DFT results

formula & case & theory & remark & local s spin magnetization inside the PAW sphere [electrons] \\
\hline
InGaZnO4 in a low-density amorphous state at 4.75 g/cm³ & H atom (neighbours Ga at 1.56 Å (which has 3 O); nearest O at 2.77 and 2.97 Å) at an O vacancy holding one H (charge 0; as H on metal; the missing O was bonded to 1 Ga and 2 Zn; nearest metals Ga at 1.7 Å, Zn at 2.8 Å, Zn at 2.8 Å, In at 3.0 Å and In at 3.6 Å) & LAK on r2SCAN geometries & a learned potential made the glass; this form is never the stable one in HSE06 & 0.005 \\